{"compound": "B2 MgSc", "system": "initialized in the CsCl-type phase", "method": "PET-OMat-S (machine-learned potential)", "total energy with respect to the CuPt structure type [meV per atom]": -56.49}
{"compound": "B2 nickel monoaluminide", "space_group": "Pm3̄m", "method": "LDA", "remark": "doubtful: it includes the strain energy of another functional's geometry", "total energy with respect to the CuPt structure type [meV per atom]": -269.0}
{"compound": "fct CoPt", "method": "MACE-MPA-0 (machine-learned potential)", "total energy with respect to the CuPt structure type [meV per atom]": -53.79}
{"compound": "L10 iron palladium", "space_group": "P4/mmm", "method": "MEAM (force field)", "total energy with respect to the CuPt structure type [meV per atom]": -64.18}
{"compound": "TiIn", "space_group": "P4/mmm", "method": "LDA", "remark": "doubtful: it includes the strain energy of another functional's geometry", "total energy with respect to the CuPt structure type [meV per atom]": -184.3}
{"compound": "hexagonal MgAl", "space_group": "P6̄m2", "method": "SCAN", "total energy with respect to the CuPt structure type [meV per atom]": 17.11}
{"compound": "hexagonal AuAg", "space_group": "P6̄m2", "method": "WC", "remark": "doubtful: it includes the strain energy of another functional's geometry", "total energy with respect to the CuPt structure type [meV per atom]": 4.10}
{"compound": "beta-brass (CuZn)", "method": "LDA", "remark": "doubtful: it includes the strain energy of another functional's geometry", "total energy with respect to the CuPt structure type [meV per atom]": -36.31}
{"compound": "tetragonal CuPt", "space_group": "P4/mmm", "method": "PET-MAD-S 1.6 (machine-learned potential)", "total energy with respect to the CuPt structure type [meV per atom]": 18.85}
{"compound": "rhombohedral IrCu", "space_group": "R3̄m", "system": "initial symmetry C2/m", "method": "r²SCAN", "remark": "doubtful: it includes the strain energy of another functional's geometry", "total energy with respect to the CuPt structure type [meV per atom]": -9.29}
{"compound": "orthorhombic CoFe", "space_group": "Cmmm", "method": "MEAM (force field)", "total energy with respect to the CuPt structure type [meV per atom]": 30.22}
{"compound": "hexagonal NiCu", "space_group": "P6̄m2", "method": "LDA", "remark": "doubtful: it includes the strain energy of another functional's geometry", "total energy with respect to the CuPt structure type [meV per atom]": 16.92}